Calculations on substitutional ruthenium in Ag [No. 225] with optB86b-vdW on r2SCAN geometries yield a Ru magnetic moment of 0 μ_B.